DFT results

r²SCAN gives (111) cleavage through a layer of substitutional Pd on Ir sites in cubic iridium [Fm$\bar{3}$m, cubic] (palladium sheet concentration 3.91/nm², equivalent to 1 in every 4 primitive planar cells, neutral supercell, split at an interlayer distance of 2.22 Å) (remark: this method missed its lab check) a change in relaxed ideal work of fracture per Pd atom (energy at the new surface minus that in the bulk, negative if embrittling) of -0.55 eV and a relative shift of the relaxed separation work from the pure-crystal value of -6.8 %.